[HSE06] Na6CdCl8 (Fm-3m, cubic): calculated band gap = 5.60 eV
[HSE06] 3R beta-diindium triselenide: calculated band gap = 0.59 eV; vs measured: band gap 1.42 eV (β, single crystal, extrapolated to 0 K, assuming intrinsic conduction, electrical conductivity)
[PBE] HfTa4N3 (R-3m): calculated band gap = 0.00 eV
[HSE06] CuSiBO4 (I-4): calculated band gap = 3.58 eV
[HSE06] RbCdBO3 (P213, cubic): calculated band gap = 3.28 eV
[HSE06] NaZn2ScS4 (P3m1, trigonal): calculated band gap = 2.72 eV
[r2SCAN] Li25Lu6Ir5 (P4/mmm, tetragonal): calculated band gap = 0.00 eV
[PBEsol] MgCuSn (P4/nmm): calculated band gap = 0.00 eV
[HSE06] Na2UO4 (sodium monouranate) (Pbam, orthorhombic): calculated band gap = 3.84 eV
[HSE06] CsSbSe2 (R-3m, rhombohedral): calculated band gap = 1.14 eV
[r2SCAN] Li3Ge (Fm-3m, cubic): calculated band gap = 0.00 eV
[DD-r2SCANH with spin-orbit coupling] CsWO2(AsO4) (Fddd, orthorhombic): calculated band gap = 6.39 eV
[HSE06+D3] K2CN2 (potassium carbodiimide) (C2/m, monoclinic): calculated band gap = 4.81 eV
[r2SCAN+rVV10] BrCl2 (Cmce): calculated band gap = 1.74 eV
[GW (G₀W₀@r2SCAN)] tetragonal bismuthyl bromide (P4/nmm, tetragonal), start: r²SCAN: calculated band gap = 3.51 eV; vs measured: optical gap 2.63 eV (powder, undoped solvothermal microspheres)
[DD-r2SCANH with spin-orbit coupling] beta-CsBiS2: calculated band gap = 2.62 eV; vs measured: band gap 1.43 eV (β, CsSbS2 type)